Simulation summary

According to PBEsol, AgScSeTe in R3̄m, #166 (remark: without LO-TO splitting) has an ω_max(Γ) of 223 1/cm.

At the PBEsol level, AlAg₆Zn in P6̄m2, #187 shows an electronic DOS in a window of about ±0.2 eV centered on the Fermi energy of 0.312 states/eV per atom.

According to PBEsol, HfZrCSi in Pmn21 has a calculated electronic band gap of 0.00 eV.

At the HSE06 level, PdP2O6 in Pmna (+1.5% uniaxial strain along [100]) (remark: without LO-TO splitting) shows an ω_max(Γ) of 1224 1/cm.

According to BEEF-vdW, AgLi₂Cl₃ in Immm, #71 has an electron band mass of 0.49 m_e.

According to r2SCAN, Ta7In in Fm-3m (on the lattice of Zr7In) (remark: doubtful: the average over energy may be far from the value at the Fermi level itself, and can even change the other way) has an electronic DOS in a window of about ±0.2 eV centered on the Fermi energy of 1.259 states/eV per atom.

At the HSE06 level, Cd₃LiNaO₄ in Cm, #8 shows a calculated electronic band gap of 1.83 eV.

According to MACE-MPA-0 (machine-learned potential), Au3AgZn2 in P4/mmm (remark: without LO-TO splitting) has an ω_max(Γ) of 151 1/cm.

According to PET-OMat-S (machine-learned potential), Ba4Hf3O10 in I4/mmm (remark: without LO-TO splitting) has an ω_max(Γ) of 682 1/cm.

At the TPSS level, HfReSi in P-62m shows a formation energy of -0.83 eV per atom.

According to HISS, AlIn₂NP₂ in I4̄m2, #119 (at the lattice parameters of In₂AlNAs₂) has a calculated electronic band gap of 1.03 eV.

According to PBEsol, Li2TlPO4 in I-42m (-1% uniaxial strain along [100]) (remark: without LO-TO splitting) has an ω_max(Γ) of 957 1/cm.

According to PBEsol, FrAu2CuSe2 in C2/m has a static dielectric constant κ of 8.8.

At the r2SCAN+rVV10 level, Sn₃WS₆Te₂ in P3m1, #156 shows a mass per unit volume of 5.837 g cm⁻³, an average nearest-neighbor distance of 2.636 angstrom, a cell length a of 3.521 angstrom, a length of lattice vector c of 26.16 angstrom and a Sn-site bond length averaged over the 6 nearest neighbours of 2.703 angstrom.

According to r2SCAN, InGa2AlAsP3 in Cm has a mean nearest-neighbour (NN) distance of phosphorus for a coordination number of 4 of 2.423 angstrom and a mean nearest-neighbour (NN) distance of arsenic for a coordination number of 4 of 2.476 angstrom.

At the PET-MAD-S 1.6 (machine-learned potential) level, Ga₄CO₄ in I4̄, #82 (uniaxial strain ε = +1.5% along [110]) shows a volume of 13.0 Å^3/atom.

At the r2SCAN level, MnCuAs in P4/nmm, #129 (-3% (001) biaxial strain) (remark: not the ground state; doubtful: it relaxed to a cell whose proportions differ from the given one's by over 8%) shows a magnetic moment per atom of 1.42 Bohr magnetons per atom.

At the PBEsol level, RuLi₂Br₆ in R3̄, #148 shows a calculated electronic band gap of 0.00 eV.

At the SevenNet-l3i5 (machine-learned potential) level, RuCaSrBaO₆ in I4̄, #82 (remark: doubtful: the cell and its end members may not have kept one structure) shows a formation energy referenced to the I4/m phases of Ba₂CaRuO₆ and Sr₂CaRuO₆ of 6.123 meV/atom.

At the HSE06 level, Sc₃S₄ in I4/mmm, #139 (-1.6% (100) biaxial strain) shows a calculated electronic band gap of 0.00 eV.

At the r2SCAN level, WNb₂HfO₁₀ in P4mm, #99 (remark: without LO-TO splitting) shows an ω_max(Γ) of 1008 1/cm.

According to EAM (force field), beta1-AlCu₃ in Fm3̄m, #225 (-1% (111) biaxial strain) has a lowest optical phonon frequency at Γ (imaginary shown as negative) of 159.7 1/cm.

According to optB88-vdW, ordered In₀.₂₅Al₀.₇₅As in P4̄3m, #215 (uniaxial strain ε = -0.8% along [001]) has a calculated smallest direct gap of 1.483 eV.

According to HSE12s, AgRh₂La₂ in P2/m, #10 (+2.4% (001) biaxial strain) has a calculated electronic band gap of 0.00 eV.

At the HSEsol level, TaCa₂N₃ in C2/c, #15 shows a volume of 15.0 Å^3/atom.

According to HSE06+D3(BJ), PtHf₂Se₃Te₃ in Cm, #8 (uniaxial strain ε = -1% along [010]) has a calculated smallest direct gap of 0.865 eV.

At the PBEsol level, SnZnSeO₆ in P312, #149 (at the lattice parameters of CdSnSeO₆) shows a lowest optical phonon frequency at Γ (imaginary shown as negative) of -43.68 1/cm.

At the HSE06 level, Ga₃In₃Sb₂P₄ in Cm, #8 shows a formation energy of -0.29 eV per atom.

At the PBEsol level, HfBaP₂ in R3̄m, #166 shows a lowest optical phonon frequency at Γ (imaginary shown as negative) of 88.14 1/cm.

According to PET-OMat-S (machine-learned potential), Cd4HgSe5 in I-4m2 (remark: without LO-TO splitting) has an ω_max(Γ) of 182 1/cm.

At the HISS level, Ga₂CdZr in P4/mmm, #123 (at 1.5 gigapascals) (remark: without LO-TO splitting) shows an ω_max(Γ) of 227 1/cm.

According to TASK, ordered BaMgSe₀.₅S₁.₅ in Pmm2, #25 has a calculated electronic band gap of 3.64 eV.